Simulation summary

| Crystal | Symmetry | Theory | Calculated min. direct gap [eV] |
|---|---|---|---|
| RbAlSbH | R3m | LDA | 1.624 |